| crystal | space group | case | theory | remark | result |
|---|---|---|---|---|---|
| GeBiInTe4 | R3m, #160 | two-dimensional (2D) nanosheet, 2-layer | rev-vdW-DF2 | doubtful | electron work function 5.27 eV |
| HfN | P63/mmc | (10-10) surface, 8.1 Å film | PBE | doubtful: it includes the strain energy of another functional's geometry | surface formation energy 2.20 J/m2 |
| CaGe | Cmcm | (001) surface, 3.9 Å film | LDA | - | surface formation energy 0.96 J/m2 |
| Fe2BaSe3 | Cmcm, #63 | Va_Se^0 defect (4-fold site), simulation box of 24 atoms | LDA | doubtful | mean density of states in a window of roughly ±0.4 eV centred on E_F 0.762 states/eV per atom; spin polarisation of the electronic states near the Fermi level -2.97 %; total spin magnetic moment of the cell 5.421 μB; highest spin magnetic moment among all atomic sites 1.963 μB |
| NbTa3As4P4 | Cm, #8 | - | LDA | - | mean density of states in a window of roughly ±0.4 eV centred on E_F 0.128 states/eV per atom |
| ordered Cd0.5Zn0.5S | P3m1, #156 | Va_Cd^0 defect (site 3 of 4), 48-atom supercell, referenced to the pure elements | LDA | doubtful: it includes the strain energy of another functional's geometry | defect formation enthalpy ΔH_f 4.19 eV |
| SnAuLu | F-43m, #216 | - | vdW-DF-C09 | doubtful: it includes the strain energy of another functional's geometry | enthalpy of formation -0.76 eV per atom |
| VRu3Zr3Si2(10-10) surface | P-62m, #189 | film thickness 5.7 Å | PBE | - | mean nearest-neighbor separation 2.589 Å; film thickness t from the outermost nuclear positions 4.582 Å; shortest interatomic contact 2.497 Å |
| ZnCd2Te3(11-20) surface | P3m1, #156 | film thickness 6.9 Å | PBE | - | surface formation energy 0.21 J/m2 |
| ordered Mg0.5Zn0.5O(11-20) surface | R3m, #160 | film thickness 9.7 Å | PBEsol | - | ionization energy 5.56 eV |
| Al2PSb | Cm | (010) surface, 4.1 Å film | PBE | - | mean nearest-neighbor separation 2.399 Å; film thickness t from the outermost nuclear positions 3.187 Å; shortest interatomic contact 2.305 Å |
| alpha-Ta(001) surface | - | film thickness 6.6 Å | PBEsol | - | mean density of states in a window of roughly ±0.2 eV centred on E_F 1.278 states/eV per atom |
| ordered In0.75Ga0.25As | Amm2, #38 | - | MACE-MPA-0+D3(BJ) (machine-learned potential) | - | shear modulus (VRH average) 21.68 GPa; E_VRH 57.86 GPa; polycrystalline Poisson's ratio ν (Hill average) 0.334; empirical-model Hv 3.274 GPa; v_L (polycrystal) 4.007 km/s; transverse wave speed c_T in a polycrystalline solid 1.999 km/s |
| Ni3CuI8 | C2/m, #12 | two-dimensional (2D) nanosheet, layer number N = 1 | PBE+D3(BJ) | - | enthalpy of formation -0.32 eV per atom |
| VNb3(100) surface | Pmma, #51 | film thickness 8.0 Å | PBEsol | - | surface formation energy 2.55 J/m2 |
| MnZnF2Cl2 | Cmmm | - | PET-OMat-S (machine-learned potential) | without LO-TO splitting | top zone-centre optical mode 386 cm^-1 |